Calculated properties

At the DD-PBE0 on HSE06 geometries level, Ti_Ga in zinc-blende gallium arsenide (space group F-43m) (charge -1, spin 1, about Td symmetry, nucleus: Ti with 4 As at 2.54 Å, part of the defect and with the most spin) shows an integrated spin magnetization in the atom's Voronoi volume of 1.617 electrons.
According to HISS, a •N≡Ga3 dangling bond with an added F, near the interface of Si3N4 on polar-face GaN (N-face GaN(000-1)/Si3N4, interface no. 2, 1.0 Å on the GaN side) (remark: one site in one model; the site was built around H, so may be tight; a lower structure may be missing; the passivant doesn't stay bonded at the defect; the defect moves or rebonds away from this site; its depth differs with its charge; not checked against measurements) has an energy gain on capture of a free F atom (positive if bound) without change of the charge state -1 of 3.16 eV, a F removal energy referenced to the free atom at E_F = (E_c + E_v)/2 of GaN (positive if bound) of 3.16 eV and an E_b vs. free F atom (E_F = E_c of GaN, > 0 if bound) of 5.18 eV.
According to CCSD(T) with measured sublimation enthalpies and rev-vdW-DF2's formation energy of the solid, the reaction Ru(CO)5(g) + 2 Al(C2H5)3(g) → RuAl2(s) + 6 C2H4(g) + 5 CO(g) + 3 H2(g) has an enthalpy change of the reaction at 298 K of 4.35 eV.
At the DLPNO-CCSD(T)/CBS//B3LYP-D4 plus ωB97M-V/SMD solvation level, SiF3–OSiH3 + H2O (aqueous Si–O cleavage, SiO2 cluster model) (4 additional explicit water molecules, pure water, associative pathway, not the lowest one found) (remark: this method missed its lab check) shows a free energy of activation ΔG_act (25 °C, max. rise from reactants or any prior minimum) of 43.6 kJ mol⁻¹.
According to DFT-PBEsol, Ag_4 on W(110)-(2×1)-O (0.5 ML, threefold hollow sites) (lowest-energy geometry found, no chemical reaction with the support) (remark: the same calculation in r2SCAN+rVV10 missed its lab check; a larger cell may hold a lower, longer shape) has an average adatom–adatom binding energy per atom of the cluster, isolated-adatom reference (positive = attractive) of 0.03 eV, an E_(N−1) + E_1 − E_N (adsorbed clusters and isolated adatom) of -0.39 eV, an energy per atom relative to the bulk metal of 0.60 eV, an E_bind per atom, free-atom reference (positive = stable) of 2.49 eV and a ΔE of fission into supported clusters of size 2 and 2 of -0.35 eV.
According to RPBE//r2SCAN+rVV10, the reaction HI(g) → I(surface) + 1/2 H2(g) on Rh(100) slab, initially bare, with I surface coverage of 13.9 atoms per square nanometre (1.15 nm² supercell) (remark: r2SCAN+rVV10 missed its lab check; a rebuilt layer, which a real surface needn't reach; r2SCAN+rVV10's magnetism here may be an artefact) has a mean ΔE_rxn from zero up to this coverage of -0.61 eV.
At the DFT-HSE06 level, the Si_Al-v_N associate in w-aluminum nitride (charge -1, spin 1/2, about Cs symmetry, nucleus: N with 4 Al at 1.88 to 2.00 Å, 2.0 Å from the atom with the most spin, mean of 2 alike) shows a spin-up minus spin-down p occupation in the atom's PAW sphere of 0.017 electrons.
At the HISS level, V_O near the a-HfO2/a-InGa3Zn2O8 interface (a-InGa3Zn2O8 side of interface 1, d = 1.4 Å) (remark: one site in one model; one charge is only metastable; includes a wider rearrangement of the stack; a lower structure may be missing; the same calculation in HSE06 missed its lab check) shows a +2/+1 trap level above the valence band edge of amorphous InGa3Zn2O8 of 6.70 eV.
At the harmonic transition-state theory on rev-vdW-DF2 level, Si3H8* dissociation to SiH3SiHSiH3* and H* on the Ni/Si-terminated NiSi(111) surface at a preadsorbed PF3 coverage of 2.6 nm⁻² (supercell area of 1.16 nm²) (remark: this method missed its lab check on clean surfaces' barriers) shows a log10 of the backward rate constant in site⁻¹ s⁻¹ at 300 °C and unit coverages of 0.5.
At the DFT-HSE06 level, near-interface O vacancy in HfO2/Ge(001) (0.4 Å into the amorphous HfO2 from interface 1, the upper (001) face of Ge against HfO2, at a site bonded to 2 Ge + 1 Hf) (remark: one site in one model; one charge is only metastable; a nearby site is lower; a lower state of another sort isn't counted; includes a wider rearrangement of the stack; a lower structure may be missing; a broken-symmetry spin state; this method missed its lab check; includes rebonding) shows a ΔQ = (Σ m_i ΔR_i²)^½ between charge states +2 and 0 of 36.8 amu^½ Å.
According to B3LYP-D4/C-PCM with no outer waters, [Sc(C2H4NO2)2(H2O)3]⁺(aq) (capped octahedral, singlet, ligand bound by 2 amine N and 2 carboxyl O; ligand, in any protonation state: glycinate) has an O–H distance for the bond involving the most positive hydrogen atom of 0.971 angstrom, an E_ZPE of 563.0 kJ mol⁻¹ and a co-ordination number of the scandium centre of 7.
At the RPBE on rescaled r2SCAN geometries level, the interstitial-interstitial C–N complex in ruthenium aluminide (RuAl) (space group Pm-3m) (CsCl type structure, 108-site supercell, 4.21 Å apart, sharing 1 host neighbour, C beside 2 Al and 4 Ru, N beside 2 Al and 4 Ru) (remark: not checked against measurements) shows a pair binding energy (positive when binding is favorable) of 0.012 eV.
At the ωB97M-V//ωB97X-D3(BJ) level, the gas-phase dissociative ionization e⁻ + Pt(CO)2(thf) → Pt(CO)(thf) + CO⁺ + 2 e⁻ (thf: tetrahydrofuran) (remark: not checked against measurements) shows a thermodynamic threshold (T = 0 K) of 14.97 eV.
At the DFT-HSE06 level, interstitial Pt in hexagonal La2O3 (space group P-3m1) (in the lowest form on its migration path) (remark: a rival form or path lies close; not checked against measurements) shows a relaxation volume at charge +2, Fermi level at the top of the valence band of 28.5 Å³ and a relaxation volume at charge +2, Fermi level at the bottom of the conduction band of 30.2 Å³.
At the LAK on r2SCAN geometries level, an O atom (bonded to 1 In, 1 Ga and 1 Zn at 1.83 to 2.24 Å) in amorphous phase of In-Ga-Zn-O with 1:3:2 cation stoichiometry (defect-free quenched configuration #8) (remark: such values missed their lab check; a learned potential made the glass) shows a C_Q (e²qQ/h) of ¹⁷O of -4.89 MHz.
According to HSE06 on r2SCAN geometries, a Ga atom (bonded to 4 O; to 5 O without the defect; 2.11 Å from the defect) at an O vacancy (charge +2; the missing O was bonded to 2 In and 1 Ga; nearest metals Ga at 2.1 Å, In at 2.2 Å, In at 2.3 Å, In at 3.2 Å and Zn at 3.3 Å) in amorphous In-Ga-Zn oxide (In:Ga:Zn = 3:1:1) (remark: such values missed their lab check; a learned potential made the glass; includes a lasting rearrangement of the glass; the sign means little, as η is near 1) has a C_Q(⁷¹Ga) of -8.3 MHz.
According to HSE06 on r2SCAN geometries, an O atom (neighbours Ga at 1.86 Å (which has 3 O), Zn at 2.01 Å (4 O), Zn at 2.04 Å (4 O), Zn at 2.06 Å (4 O); H at 2.14 Å; 2.14 Å from the defect) at an O vacancy with one H 3.4 Å away (charge 0; as H on metal; the missing O was bonded to 2 Ga and 1 Zn; the metals nearest to the vacant site are Ga at 1.3 Å, Ga at 2.0 Å, Zn at 2.6 Å, Zn at 3.1 Å and Zn at 3.4 Å) in amorphous In-Ga-Zn oxide (In:Ga:Zn = 1:1:2) (remark: not checked against measurements; a learned potential made the glass; this form is never the stable one in HSE06) has a one-third of the trace of the ¹⁷O hyperfine tensor of -44.4 MHz, a principal ¹⁷O HFCC (smallest in magnitude) of -31.3 MHz, a ¹⁷O hyperfine principal value (intermediate in magnitude) of -31.7 MHz and a largest-magnitude principal value of the ¹⁷O hyperfine tensor of -70.1 MHz.
At the r2SCAN+rVV10 level, the reaction Mg-O + HF → Mg-F + H-O of one molecule with one Mg-O bond in amorphous CaMgSi2O6 (at one 1.97 Å bond picked as typical, with the attacked Mg bonded to 4 O, and the leaving O to 1 Si and 2 Mg at angles of 112° and 125° to the bond, in the product) (remark: a learned potential made the glass; other bonds change too; the molecule falls apart with no barrier; the attacked bond doesn't fully break) shows a distance of the departing oxygen atom from the attacked magnesium atom of 2.23 angstrom, a Mg–F distance (attacked atom to the molecule's F) of 2.09 angstrom, a distance of the transferred hydrogen atom from the molecule's fluorine atom of 1.37 angstrom and a leaving O–transferred H separation of 1.03 angstrom.
At the binary-encounter-Bethe (BEB) theory on G0W0 levels//ωB97X-D3(BJ) level, gaseous CaH (name: calcium monohydride) (remark: this method missed its lab check) shows a peak value of the total electron ionisation cross-section Q_ion of 6.70 Å².
At the DFT-r2SCAN level, Sb in place of Si at the coincidence-lattice heterointerface of C54 TiSi2(001) and body-centred cubic Ta(110) (substituting on the most compressed Si site, one solute atom per 1.18 nm², matched at 6:15 surface cells, rotated by 10.7°, Ta strained by 1.6% and 0.2%, with a the shortest axis and c the longest) (remark: not checked against measurements; an idealized interface, with no sites tried inside the Ta) shows an E_seg relative to a substitutional site in bulk TiSi2 (negative if bound) of 0.44 eV.
At the DFT-HSE06 level, the complex formed by antisite silicon on the carbon sublattice and vanadium at the silicon position in 4H-silicon carbide (4H polytype, charge -1, spin 1, on the quasi-cubic site of C and the quasi-cubic site of Si, about C3v symmetry, nucleus: C with 3 Si at 1.83 to 1.84 Å and 1 V at 2.00 Å, 2.0 Å from the atom with the most spin, mean of 3 alike) shows a smallest-magnitude principal value of the ¹³C hyperfine tensor of -7.35 MHz, a middle principal component of the carbon-13 HFC tensor (ordered by magnitude) of -10.9 MHz, a principal ¹³C hyperfine coupling constant of largest magnitude of -12.6 MHz and a core-polarization contribution to the ¹³C isotropic hyperfine coupling constant of 0.84 MHz.
According to optB88-vdW//rev-vdW-DF2, the reaction Ru(CO)5* → Ru(CO)4* + CO* on Ru(0001) (remark: the same calculation in rev-vdW-DF2 missed its lab check; a ligand is bound by another atom than usual; it probably has a faster way to split) has an activation energy from the adsorbed reactant of 0.01 eV.
According to TASK, Ga-for-Si substitution near the interface of a-SiO2 capping a-InGaZnO4 (model 2) (0.6 Å deep in the a-SiO2 layer measured from interface 1, bonded to 4 O) (remark: one site in one model; shallow levels aren't counted) has a lowest-formation-energy charge state across the whole amorphous InGaZnO4 band gap of -1 e.
According to HSE06 ΔSCF on r2SCAN+rVV10 geometries, a C atom (bonded to 3 F and C; C-F 1.33 to 1.37 Å, C-C 1.53 Å) of intact adsorbed hexafluoroacetylacetone (enol) on hydroxylated monoclinic HfO2(001), with 7.6 bridging OH per nm² (coverage 0.95 per nm²) (remark: not checked against measurements; at best metastable, as a reacted form is lower) has a C 1s XPS chemical shift vs. gas-phase Hhfac (reference C bound to 3 F and C, heavy-neighbor distances 1.34, 1.34, 1.34 and 1.52 Å) of -1.82 eV.